[r²SCAN+rVV10//rev-vdW-DF2] Mo((CH3)3CN)2Cl2 adsorbed on Mo(110) precovered with 9.1 NH per nm², slab area 1.75 × 10⁻¹⁴ cm² per cell (remark: the same calculation in rev-vdW-DF2 missed its lab check on clean surfaces; the layer rearranges into a higher form than its reference, and a lower one may exist; an adsorbed state may be short-lived; it may split as it lands; the layer has a lower arrangement that the search missed): E_ads − E_ads(clean surface), positive if weaker = 2.05 eV